Computed values

Crystal, Symmetry, System, Method, Density of states within about 0.2 eV of the Fermi level [states/eV per atom]
LuO2, P-1, using the YO2 cell parameters, optB88-vdW, 0.517